Compound	Symmetry	Theory	Result
BaBrSeTl	R-3m, no. 166	r²SCAN+rVV10	electron density-of-states effective mass 3.2 m_e; effective DOS N_c (T = 300 K) 1.5e+20 cm⁻³; energy of the next conduction band above the lowest one 0.96 eV; hole effective mass 3.5 m_e; m_dh* 7.0 m_e; valence band effective density of states N_v at room temperature 4.7e+20 cm⁻³
O₃SeY₃	R-3, no. 148	r2SCAN meta-GGA	electron density-of-states effective mass 0.67 m_e; effective DOS N_c (T = 300 K) 1.4e+19 cm⁻³; energy of the next conduction band above the lowest one 0.18 eV; hole effective mass 3.4 m_e; m_dh* 10 m_e; valence band effective density of states N_v at room temperature 8.1e+20 cm⁻³
GeLiO₄Rh	Imma, no. 74	r2SCAN meta-GGA	electron density-of-states effective mass 0.82 m_e; effective DOS N_c (T = 300 K) 1.8e+19 cm⁻³; energy of the next conduction band above the lowest one 0.44 eV; hole effective mass 14 m_e; m_dh* 29 m_e; valence band effective density of states N_v at room temperature 3.8e+21 cm⁻³
O₃RaSi	P2₁2₁2₁, no. 19	r2SCAN meta-GGA	electron density-of-states effective mass 0.38 m_e; effective DOS N_c (T = 300 K) 6e+18 cm⁻³; energy of the next conduction band above the lowest one 1.30 eV; hole effective mass 5.5 m_e; m_dh* 8.1 m_e; valence band effective density of states N_v at room temperature 5.8e+20 cm⁻³
Dy₃GaO₆	Cmc2₁, no. 36	r2SCAN meta-GGA	electron density-of-states effective mass 0.45 m_e; effective DOS N_c (T = 300 K) 7.6e+18 cm⁻³; energy of the next conduction band above the lowest one 1.00 eV; hole effective mass 2.1 m_e; m_dh* 4.0 m_e; valence band effective density of states N_v at room temperature 2e+20 cm⁻³
Li₂O₆SnTe	Pnn2, no. 34	r2SCAN meta-GGA	electron density-of-states effective mass 0.46 m_e; effective DOS N_c (T = 300 K) 7.7e+18 cm⁻³; energy of the next conduction band above the lowest one 1.59 eV; hole effective mass 2.8 m_e; m_dh* 3.8 m_e; valence band effective density of states N_v at room temperature 1.8e+20 cm⁻³
Al₃O₈Pb₂Sm	Pn-3m, no. 224	r2SCAN meta-GGA	electron density-of-states effective mass 1.7 m_e; effective DOS N_c (T = 300 K) 5.7e+19 cm⁻³; energy of the next conduction band above the lowest one 0.00 eV; hole effective mass 3.0 m_e; m_dh* 6.5 m_e; valence band effective density of states N_v at room temperature 4.2e+20 cm⁻³
C14H10F2N2O2	P21/c	r²SCAN+rVV10	electron density-of-states effective mass 1.7 m_e; effective DOS N_c (T = 300 K) 5.7e+19 cm⁻³; energy of the next conduction band above the lowest one 0.00 eV; hole effective mass 7.3 m_e; m_dh* 7.3 m_e; valence band effective density of states N_v at room temperature 4.9e+20 cm⁻³
Fe₃Li₃NiO₈	R-3m, no. 166	r²SCAN+U	electron density-of-states effective mass 2.6 m_e; effective DOS N_c (T = 300 K) 1e+20 cm⁻³; separation between the lowest conduction band and the next one of the same spin 0.32 eV; hole effective mass 3.0 m_e; m_dh* 6.4 m_e; valence band effective density of states N_v at room temperature 4.1e+20 cm⁻³
BaI₈K₆	Fm-3m, no. 225	r²SCAN+rVV10	electron density-of-states effective mass 0.35 m_e; effective DOS N_c (T = 300 K) 5.2e+18 cm⁻³; energy of the next conduction band above the lowest one 0.08 eV; hole effective mass 3.2 m_e; m_dh* 5.7 m_e; valence band effective density of states N_v at room temperature 3.4e+20 cm⁻³
CeCsS₄Ti	P2₁/m, no. 11	r²SCAN+rVV10	electron density-of-states effective mass 17 m_e; effective DOS N_c (T = 300 K) 1.7e+21 cm⁻³; separation between the lowest conduction band and the next one of the same spin 0.00 eV; energy of the opposite-spin conduction band minimum above the CBM 0.31 eV; m_dh* 20 m_e; valence band effective density of states N_v at room temperature 2.2e+21 cm⁻³
Ba₃F₁₂Y₂	P4/mbm, no. 127	r2SCAN meta-GGA	electron density-of-states effective mass 1.1 m_e; effective DOS N_c (T = 300 K) 2.8e+19 cm⁻³; energy of the next conduction band above the lowest one 0.23 eV; hole effective mass 16 m_e; m_dh* 12 m_e; valence band effective density of states N_v at room temperature 1.1e+21 cm⁻³